Compound; Symmetry; System; Method; Result
CaN2; I4/mmm; neutral Ca vacancy, 24-atom cell; r²SCAN+D3(BJ); density of states within about 0.4 eV of the Fermi energy 0.443 states/eV per atom
PdNi2Si6; Fmmm; -; r2SCAN; density of states within about 0.4 eV of the Fermi energy 0.279 states/eV per atom
delta-hafnium mononitride; -; neutral vacancy on the nitrogen sublattice, periodic cell with 32 atoms; PBEsol; density of states within about 0.4 eV of the Fermi energy 0.323 states/eV per atom
Hf6FeGa2; P-62m; neutral gallium-on-hafnium antisite defect (13-fold site), periodic cell with 27 atoms; LDA; density of states within about 0.4 eV of the Fermi energy 0.926 states/eV per atom
PdAuPb4; I422; -; LDA; density of states within about 0.4 eV of the Fermi energy 0.457 states/eV per atom
Li2AgAl; F-43m; neutral vacancy on the lithium sublattice (next to 4 Ag and 4 Li), periodic cell with 32 atoms; LDA; density of states within about 0.4 eV of the Fermi energy 0.340 states/eV per atom
TaNbCN; R3m; neutral vacancy on the tantalum sublattice, periodic cell with 28 atoms; PBE; density of states within about 0.4 eV of the Fermi energy 0.324 states/eV per atom
TaNbW2S8; Pmm2; substitutional bismuth on the sulfur site (next to 1 Ta and 2 W), 6.25% Bi substitution; PBE+D3(BJ); density of states within about 0.4 eV of the Fermi energy 0.384 states/eV per atom
RhNi5Al6; P4/mmm; -; r2SCAN; density of states within about 0.4 eV of the Fermi energy 0.392 states/eV per atom
PdPt3Ge4; Pm; -; PBEsol; "density of states within about 0.4 eV of the Fermi energy 0.271 states/eV per atom; ΔE_mix vs. Pnma PtGe and Pnma PdGe -7.543 meV per atom"
Au2In2SnSb; Amm2; -; LDA; density of states within about 0.4 eV of the Fermi energy 0.412 states/eV per atom
Nb2SC MAX phase; P6_3/mmc; neutral vacancy on the niobium sublattice, periodic cell with 32 atoms; TPSS; density of states within about 0.4 eV of the Fermi energy 0.368 states/eV per atom
C15 CaPd2; Fd-3m; Hf substituting for Ca, 25% Hf; PBEsol; density of states within about 0.4 eV of the Fermi energy 0.516 states/eV per atom
D019 ZrNi3; P6_3/mmc; neutral zirconium-on-nickel antisite defect, periodic cell with 24 atoms; PBEsol; density of states within about 0.4 eV of the Fermi energy 0.537 states/eV per atom
Ta3WC2; P3m1; -; TPSS; density of states within about 0.4 eV of the Fermi energy 0.316 states/eV per atom
MoO2 (molybdenum dioxide); Fd-3m; -; BLYP; density of states within about 0.4 eV of the Fermi energy 1.111 states/eV per atom